First-principles data

compound, system, theory, remark, result
amorphous SiO2 with 4.1 OH/nm², "reaction O-[C10H23Si]* + MoO2Cl2 → O-MoOCl2(O[C10H23Si])* at a full inhibitor layer of (dimethylamino)dimethyl(octyl)silane (bound by SiMe2(nOct)(NMe2) + H* → SiC10H23* + C2H7N; 2.8 per nm²), less one molecule per cell,, A = 1.45 nm², P = 10 Pa", transition-state theory on r2SCAN+rVV10, "not checked against measurements; one patch of a glass that a learned potential made; the product can fall back, so it assumes a further step that takes 1 s; the reference layer relaxed to a lower form; the slab has a lower form; with estimated vibrations", "log₁₀ of the net reaction rate per surface site (s⁻¹) at 250 °C, side reactions ignored -11.9; log₁₀ of the net reaction rate per surface site (s⁻¹) at 400 °C, side reactions ignored -11.4; log₁₀ of the net reaction rate per surface site (s⁻¹) at 550 °C, side reactions ignored -11.9"
clean Cu(111) surface, "reaction [C4H10Si]H* + Ru(EtCp)2 → [C4H10Si]Ru(EtCp)* + EtCpH (Ru(EtCp)2 = bis(ethylcyclopentadienyl)ruthenium) at a full inhibitor layer of butylsilane (bound by SiH3(nBu) → SiC4H11* + ½ H2; 6.1 per nm²), less one molecule per cell,, A = 1.48 nm², P = 10 Pa", transition-state theory on rev-vdW-DF2//r2SCAN+rVV10, "not checked against measurements; from a constrained structure, not a true saddle; its electronic state is in doubt; the final products' energy is unknown; with estimated vibrations", "log₁₀ of the net reaction rate per surface site (s⁻¹) at 150 °C, side reactions ignored -64.6; log₁₀ of the net reaction rate per surface site (s⁻¹) at 250 °C, side reactions ignored -52.4; log₁₀ of the net reaction rate per surface site (s⁻¹) at 350 °C, side reactions ignored -44.0"
amorphous HfO2 with 6.7 OH per nm², "reaction O-[C5H10F3Si]* + Hf(NMe2)4 → O-Hf(NMe2)3* + [C5H10F3Si]NMe2 (Hf(NMe2)4 = tetrakis(dimethylamido)hafnium) at a full inhibitor layer of (dimethylamino)dimethyl(3,3,3-trifluoropropyl)silane (bound by SiMe2(C2H4CF3)(NMe2) + H* → SiC5H10F3* + C2H7N; 1.7 per nm²), less one molecule per cell,, 1.19 nm² cell, gas at 10 Pa", transition-state theory on ωB97M-V//r2SCAN+rVV10, not checked against measurements; an unconfirmed saddle; one patch of a glass that a learned potential made; the separated products may be too high; with estimated vibrations, "log₁₀ of the net reaction rate per surface site (s⁻¹) at 150 °C, side reactions ignored -10.0; log₁₀ of the net reaction rate per surface site (s⁻¹) at 250 °C, side reactions ignored -9.1; log₁₀ of the net reaction rate per surface site (s⁻¹) at 350 °C, side reactions ignored -8.8"
bare W(110), "reaction C11H26NSi* + H2O → C11H27NSi + OH* at a full inhibitor layer of (dimethylamino)dimethyl(octyl)silane (bound by SiMe2(nOct)(NMe2) → SiC11H26N* + CH3*; 1.3 per nm²), 1.48 nm² cell, gas at 10 Pa", transition-state theory on r2SCAN+rVV10, this method missed its lab check on layers' densities and losses; crowded by its periodic images; its electronic state is in doubt; the adsorbed product is no minimum; the loss may only thin the layer; the products lie above the transition state; with estimated vibrations, "log₁₀ of the net reaction rate per surface site (s⁻¹) at 150 °C, side reactions ignored -23.9; log₁₀ of the net reaction rate per surface site (s⁻¹) at 250 °C, side reactions ignored -15.2; log₁₀ of the net reaction rate per surface site (s⁻¹) at 350 °C, side reactions ignored -9.4; log₁₀ of the net reaction rate per surface site (s⁻¹) at 450 °C, side reactions ignored -5.1"
clean Ru(0001) surface, "reaction TiI4 → TiI3* + I* at a full inhibitor layer of butanethiol (bound by BuSH → C4H9S* + ½ H2; 5.7 per nm²), A = 1.57 nm², P = 10 Pa", transition-state theory on rev-vdW-DF2//r2SCAN+rVV10, "not checked against measurements; from a constrained structure, not a true saddle; its electronic state is in doubt; the final products' energy is unknown; the inhibitors move aside, over an unknown barrier; the top may be a constrained point on the way into the layer; with estimated vibrations", "log₁₀ of the net reaction rate per surface site (s⁻¹) at 250 °C, side reactions ignored -36.8; log₁₀ of the net reaction rate per surface site (s⁻¹) at 400 °C, side reactions ignored -28.8; log₁₀ of the net reaction rate per surface site (s⁻¹) at 550 °C, side reactions ignored -23.7"
bare TiN(100), "reaction Ru(tmm)(CO)3 → Ru(tmm)(CO)2* + CO* (Ru(tmm)(CO)3 = tricarbonyl(trimethylenemethane)ruthenium) at a full inhibitor layer of diethyl disulfide (bound by Et2S2 → 2 C2H5S*; 2.8 per nm²), 1.78 nm² cell, gas at 10 Pa", transition-state theory on rev-vdW-DF2//r2SCAN+rVV10, "not checked against measurements; its electronic state is in doubt; the product can fall back, so it assumes a further step that takes 1 s; with estimated vibrations", "log₁₀ of the net reaction rate per surface site (s⁻¹) at 150 °C, side reactions ignored -27.5; log₁₀ of the net reaction rate per surface site (s⁻¹) at 250 °C, side reactions ignored -22.8; log₁₀ of the net reaction rate per surface site (s⁻¹) at 350 °C, side reactions ignored -20.8"